Computed values

- 1T-TaSe2: PBE+D3(BJ) density of states within about 0.2 eV of the Fermi level 0.483 states/eV per atom, mean Fermi velocity 5.702 10⁵ m/s
- Ti4Co3Ni5Sn4 (P-43m), using the V4Co3Ni5Sn4 cell parameters: DFT (r2SCAN) (remark: doubtful: the average over energy may be far from the value at the Fermi level itself, and can even change the other way) density of states within about 0.4 eV of the Fermi level 0.807 states/eV per atom